Calculated properties

| compound | space group | case | theory | result |
|---|---|---|---|---|
| Hf2ZrTiC2Si2 | Pm | 1 + 1 superlattice | vdW-DF-cx | mean density of states in a window of roughly ±0.4 eV centred on EF 0.362 states/eV per atom |
| Mn2FeNi | Cmmm | - | r²SCAN-L | mean density of states in a window of roughly ±0.4 eV centred on EF 1.323 states/eV per atom; spin polarisation near the Fermi level 21.14 %; maximum local spin moment 1.226 μ_B |